DFT results

Compound  Space group  System  Method  Result
Ni-Cu-Ga compound Ni₂CuGa  #123  [110]–[001] shear strain: +2.25%  PET-OMat-S (machine-learned potential)  energy relative to the unstrained cell 1.942 meV/atom; shear stress 2.369 GPa
ZrGe2O6  P-31m  +6.75% shear strain between [11-20] and [0001]  MACE-MPA-0 (machine-learned potential)  energy relative to the unstrained cell 19.61 meV/atom; shear stress 8.614 GPa
O₂S₃Sb₂Sr₂  #12  (001) in-plane biaxial strain of -1.2%  MACE-MPA-0 (machine-learned potential)  energy relative to the unstrained cell 1.816 meV/atom; mean in-plane stress, positive in tension -1.087 GPa
Al2BP2As  P3m1  -1.5% biaxial strain in the (10-10) plane  PET-MAD-S 1.6+D3(BJ) (machine-learned potential)  energy relative to the unstrained cell 5.725 meV/atom; mean in-plane stress, positive in tension -3.394 GPa
silver aluminium telluride  #122  under uniaxial strain of +0.8% in the [110] direction  PET-OMAD-S (machine-learned potential)  energy relative to the unstrained cell 0.241 meV/atom; uniaxial stress, positive in tension 0.332 GPa
stannite CCdTS  -  under uniaxial strain of +3.6% in the [100] direction  LDA  energy relative to the unstrained cell 3.811 meV/atom; uniaxial stress, positive in tension 1.750 GPa
molybdenum palladium nickel germanide (MoPdNi₂Ge₂)  #99  -1.5% strain along [001], no Poisson relaxation  SevenNet-l3i5 (machine-learned potential)  energy relative to the unstrained cell 2.607 meV/atom; uniaxial stress, positive in tension -4.127 GPa
B3 aluminum arsenide  -  under uniaxial strain of +3% in the [110] direction  r2SCAN  energy relative to the unstrained cell 7.182 meV/atom; uniaxial stress, positive in tension 3.310 GPa